Computed values

ordered Hf0.5Zr0.5O2 (Pc, #7), defect pair of magnesium incorporated on the hafnium sublattice and tungsten incorporated on the hafnium sublattice, polar orthorhombic phase, Hf and Zr in alternate (001) planes, charge -1, spin 1/2, about C1 symmetry, nucleus: Mg with 6 O at 2.07 to 2.26 Å, part of the defect, 3.64 Å from the atom with the most spin by DD-PBE0 on HSE06 geometries (remark: the sign means little, as η is near 1) => quadrupole coupling eQVzz/h of ²⁵Mg -4.71 MHz
SiC (P6_3mc, #186), interstitial nitrogen at the basal 90° Shockley partial with an carbon core, 4H polytype, Burgers vector 1/3⟨1-100⟩, line along ⟨11-20⟩, glide plane (0001), core structure: glide set, with the double-period reconstruction, one defect per 12.3 Å of line by HSE06 on r²SCAN geometries (remark: the same calculation in r2SCAN missed its lab check in Si) => binding energy to the dislocation (positive if they attract, charge 0) 4.20 eV, binding energy to the dislocation (positive if they attract, charge +1) 4.63 eV, binding energy to the dislocation (positive if they attract, charge -1) 3.77 eV
(111)-oriented bixbyite Y2O3 with a clean surface, etch step (*Br)2(*O)2(*OH)3YBr → the surface without it + YBr3(g) (YBr3 leaving; once the site has reacted with 3 HBr), in-plane supercell area: 1.94 nm2 by RPBE//r²SCAN+rVV10 (remark: not checked against measurements) => reaction energy (to the separated products) 3.17 eV
HCO(ads) on Rh(211) at a preadsorbed hfac coverage of 1.7 nm⁻², 1.78 nm² cell, hfac: hexafluoroacetylacetonate by RPBE//rev-vdW-DF2 (remark: the same calculation in rev-vdW-DF2 missed its lab check on clean surfaces; the layer has a lower arrangement that the search missed; the search may have missed a lower arrangement of the layer) => formation energy (against CH4(g), H2O(g) and H2(g)) 1.52 eV
amorphous In-Zn mixed oxide with a molar In-to-Zn ratio of 1:1, O atom (neighbours Zn at 1.93 Å (which has 4 O), In at 2.03 Å (4 O), Zn at 2.05 Å (5 O), Zn at 2.08 Å (4 O); 2.42 Å from the defect) at an O vacancy (charge +2; the missing O was bonded to 2 In and 2 Zn; nearest metals In at 2.4 Å, In at 2.7 Å, Zn at 2.7 Å, Zn at 2.7 Å and Zn at 2.7 Å), convolved with a 1 eV broadening function, energies calibrated on the observed peak of ZnO by r²SCAN with half a core hole (remark: not checked against measurements; a learned potential made the glass) => peak cross-section of the O K-edge absorption (1st of 2 peaks) 1.14 Mb, peak cross-section of the O K-edge absorption (2nd of 2 peaks) 0.70 Mb
monoclinic HfO2 (P2_1/c, #14), defect pair of carbon incorporated on the oxygen sublattice and niobium incorporated on the hafnium sublattice, charge 0, spin 1/2, on the O site with 4 Hf at a mean 2.20 Å, about C1 symmetry, nucleus: O with 3 Hf at 2.04 to 2.15 Å, 2.9 Å from the atom with the most spin by PBEsol on HSE06 geometries (remark: this charge is never the stable one) => isotropic ¹⁷O hyperfine coupling a -6.35 MHz, axial ¹⁷O hyperfine coupling b (A∥ = a + 2b) -4.36 MHz, quadrupole coupling eQVzz/h of ¹⁷O -0.54 MHz, net spin on the atom (in its Voronoi cell) 0.031 electrons
TiAlN2 (I41/amd), Ta on Al's site, an ordered alloy by optB86b-vdW on r²SCAN geometries (remark: not checked against measurements) => solution energy (against bulk Ta and bulk Al) -0.19 eV
wurtzite GaN with 16.7% Mg and 16.7% Hf on the cation sublattice, (0001) epitaxial film, biaxial strain of -2%, alloy modelled by one Ga32Mg8Hf8N48 SQS, spatially uniform P reversal passing through hexagonal BN-like layers by DFT-PBEsol (remark: the same calculation in r2SCAN+rVV10 missed its lab check; real films switch at far lower fields) => intrinsic coercive field from the path's steepest slope (forward) 33.9 MV/cm, intrinsic coercive field from the path's steepest slope (backward) 34.3 MV/cm
third transition state in the aqueous cleavage of the Si-O bond of SiF3-OHf(OH)3 (a cluster model of a silicate of Hf) by F⁻, 3 further explicit waters, etchant at 1 mol/L, associative path; at this point: Si-O forms and H transfer by ωB97M-V/SMD//B3LYP-D4 => Si-O Wiberg bond order (bond to the leaving group) 0.62, intrinsic atomic orbital charge on the central Si 2.04 e, intrinsic atomic orbital charge on the leaving O -0.84 e, Si-O Wiberg bond order (forming bond) 0.06
amorphous In-Zn mixed oxide with a molar In-to-Zn ratio of 1:2, Zn atom (bonded to 4 O; to 3 O without the defect; 3.73 Å from the defect) at an O vacancy holding two H (charge 0; as two H on metals; the missing O was bonded to 2 In and 1 Zn; nearest metals Zn at 1.8 Å, In at 1.9 Å, In at 2.4 Å, In at 3.1 Å and Zn at 3.6 Å) by LAK on r²SCAN geometries (remark: such values missed their lab check; a learned potential made the glass) => quadrupole coupling C_Q of ⁶⁷Zn 45.7 MHz
3C-SiC (space group F-43m) doped with 1.5×10²¹ cm⁻³ O occupying 3.12% of the Si sites, periodic doping, neutral dopants in a C2v configuration, cell held at the pristine r2SCAN size and shape, no spin-orbit interaction by TASK on r²SCAN geometries (remark: not checked against measurements) => shift of the valence band edge on doping (aligned at the host's cores) 0.016 eV, spectral weight kept by the valence band edge 87 %, share of the valence band edge on O 4.9 %, spin splitting of the valence band edge (minority minus majority) 0.063 eV, shift of the conduction band edge on doping (aligned at the host's cores) 0.209 eV, spectral weight kept by the conduction band edge 89 %
amorphous multicomponent oxide with In, Ga and Zn cations in a mole ratio of 2:1:2, In atom (with a share of the trapped electrons; neighbours O at 2.09, 2.12, 2.19 and 2.22 Å; nearest metal In at 2.87 Å; 4.29 Å from the defect) at interstitial H (charge -1; as a hydroxyl; nearest metals Zn at 2.5 Å, In at 2.8 Å, In at 3.0 Å, In at 3.1 Å and Zn at 3.2 Å) by LAK ΔSCF on r²SCAN geometries (remark: not checked against measurements; a learned potential made the glass; metals trap two of the electrons, and in HSE06 such forms are almost never as stable as charge +1; without the cell's charged background, about 0.2 eV higher per unit of positive charge) => core-level In 3d binding-energy shift (relative to its element's mean in the defect-free film) -0.52 eV